Calculated properties

r2SCAN predicts that an O atom (bonded to 1 In and 2 Zn; 3.60 Å from the defect) at interstitial H (charge -1; as a hydroxyl; nearest metals In at 2.7 Å, In at 2.8 Å, In at 2.9 Å, Ga at 2.9 Å and Zn at 3.1 Å) in a-InGaZnO (In:Ga:Zn = 3:1:1) (remark: such values missed their lab check; a learned potential made the glass; it may ionize in a larger cell; metals trap two of the electrons, and in HSE06 such forms are almost never as stable as charge +1; includes a lasting rearrangement of the glass) has a C_Q(¹⁷O) of 5.13 MHz and a quadrupole asymmetry parameter η of 0.57.